Simulation summary

At the r2SCAN+rVV10 level, SiH4 adsorbed on bare Al(111) (coverage 0.91 per nm², intact) shows a minimum non-bonding separation of adsorbate H from surface Al of 3.28 Å and a largest change in d(Si–H) from the free to the adsorbed molecule of 0.003 Å.